In2PPt8 (P4/mmm, No. 123), neutral In_Pt (site 3 of 3), 33-atom cell, from the pure elements by HSE (remark: doubtful: it includes the strain energy of another functional's geometry) -> E_f 0.49 eV
Cu2GaMg3Y3 (P31m, No. 157), neutral Ga_Y, 27-atom cell, from the pure elements by PET-OMAD-S (machine-learned potential) -> E_f 0.94 eV